We ran r2SCAN meta-GGA on polar orthorhombic (Pca21) ZrO2 with V on 12.5% of the cation sites and N on 6.25% of the anion sites (stress-free, one quasi-random Zr28V4O60N4 cell, single domain, axis 1 the long one and 3 along the polarization as counted from fluorite) (remark: not checked against measurements; the polar phase is strongly distorted; a more distorted form of the stress-free polar phase is lower) and found that its elastic constant C44 is 69 GPa, its elastic constant C55 is 38 GPa and its elastic constant C66 is 77 GPa. When polar orthorhombic (Pca21) Hf0.5Zr0.5O2 with Er on 6.25% of the cation sites and compensating vacancies on 1.56% of the O sites ((111) film at 0% biaxial strain, one quasi-random Hf15Zr15Er2O63 cell, single domain, axis 1 the long one and 3 along the polarization as counted from fluorite) is calculated with r2SCAN+rVV10 (remark: not checked against measurements), the elastic constant C44 is 86 GPa, the elastic constant C55 is 82 GPa and the elastic constant C66 is 119 GPa. When o-HfO2 (Pca2₁, polar) with 4.69% of O sites vacant and uncompensated (stress-free, Hf32O61 cell, single domain, axis 1 the long one and 3 along the polarization as counted from fluorite) is calculated with DFT (PBEsol) (remark: not checked against measurements), the elastic constant C44 is 90 GPa, the elastic constant C55 is 92 GPa and the elastic constant C66 is 133 GPa. We ran r2SCAN+rVV10 on polar orthorhombic (Pca21) ZrO2 with In on 6.25% of the cation sites and compensating vacancies on 1.56% of the O sites ((111) film at 0% biaxial strain, one quasi-random Zr30In2O63 cell, single domain, axis 1 the long one and 3 along the polarization as counted from fluorite) (remark: not checked against measurements) and found that its elastic constant C44 is 82 GPa, its elastic constant C55 is 79 GPa and its elastic constant C66 is 111 GPa.